formula  symmetry  system  theory  absorption coefficient at 193 nm on HSE06's bands [per μm]  electronic permittivity by independent particles on HSE06's bands  Abbe number on HSE06's bands
Bi1 F6 Tl3  P2$_{1}$/c  wavelength: 193  HSE06 with independent particles  55.74  3.27  24.5
pyrochlore Lu$_{2}$Ti$_{2}$O$_{7}$  -  wavelength: 193  HSE06 with independent particles  57.70  4.59  26.7
Bi1 Cr1 O3  R3c  wavelength: 193  HSE06 with independent particles  91.22  5.71  20.3
ScNbO4  I41md  wavelength: 193  HSE06 with independent particles  78.98  4.52  26.3